Computed values

We ran MVS on ZrHfGeS6 (P3m1) and found that its effective mass of electrons is 0.50 m0.
We ran LAK on cubic sodium thioantimonate (P-43m) and found that its effective mass of electrons is 0.40 m0.
We ran TASK on tetragonal HfThCl$_8$ (I-4m2) and found that its effective mass of electrons is 3.11 m0.
When orthorhombic strontium yttrium oxide (Cmcm) is calculated with r²SCAN, the effective mass of electrons is 0.72 m0.
We ran GGA-PBEsol on monoclinic aluminium vanadate (P2/c) and found that its effective mass of electrons is 1.90 m0.
When orthorhombic ordered Hg$_{0.25}$Zn$_{0.75}$Se$_{0.25}$Te$_{0.75}$ (Pmm2) is calculated with TASK, the effective mass of electrons is 0.12 m0.
We ran r²SCAN on monoclinic Cs$_2$PbZn$_2$Te$_4$ (C2/m) (remark: doubtful) and found that its effective mass of electrons is 0.35 m0.
We ran GGA-PBEsol on orthorhombic ordered Cs$_{0.25}$Rb$_{0.5}$K$_{0.25}$F (Imm2) and found that its effective mass of electrons is 0.55 m0.